gas-phase protolysis Pt(CH3)3Cp + HCOOH → Pt(HCOO)(CH3)2Cp + CH4 | r²SCAN-D4//ωB97X-D3(BJ) (remark: the same calculation in ωB97M-V missed its lab check on transition metals' reaction enthalpies) | reaction enthalpy at 298 K: -37.7 kJ/mol